Calculated properties

Calculations on O2RbSc (No. 194) with r²SCAN (remark: without LO-TO splitting) yield a maximum zone-center phonon frequency (no LO-TO splitting) of 611 cm-1.
With PET-OMat-S (machine-learned potential), we obtain for La2NiZn (No. 225) a formation energy per atom of -0.24 eV/atom.